Q: What does r2SCAN with HSE06 band edges give for interstitial Ta in Ga3AlP4 in P-43m (an ordered alloy) (remark: a lower state may be missing; a further charge may be stable)?
A: The lowest thermodynamically stable charge state is -1 e.